DFT results

formula & space group & case & functional & remark & WF [eV] \\
\hline
ordered Zr$_{0.5}$Ti$_{0.5}$Se$_2$ & P2/m & two-dimensional structure, 1 ML & DFT (LDA) & doubtful & 5.43 \\